| Compound | Case | Theory | Remark | Ru 3d5/2 core-level binding energy relative to E_F (calibrated against one experimental peak) [eV] | Ru 3d5/2 core-level shift with respect to the substrate line [eV] |
|---|---|---|---|---|---|
| adsorbate-free Ru (0001) facet | Ru atom (in C7H9Ru; bonded to 5 C, and to 3 Ru of the surface) of the adsorbed product of the step Ru(EtCp)2 → Ru(EtCp)* + EtCp*, adsorbate coverage of 0.99 per nm² | PBEsol ΔSCF on r2SCAN+rVV10 geometries | its lab check passed, but had no case like this; the product may have lower forms; less sure for a transition metal in a compound | 279.75 | -0.24 |